First-principles data

Calculations on CdZnS2 (P3m1) (+4.5% biaxial strain in the (0001) plane) with PBEsol yield a theoretical smallest direct gap of 1.058 eV.
With RPBE+SOC, we obtain for tetragonal ordered Hf0.5Zr0.5Se2 (No. 115) (pressure: 2 GPa) a theoretical smallest direct gap of 0.291 eV.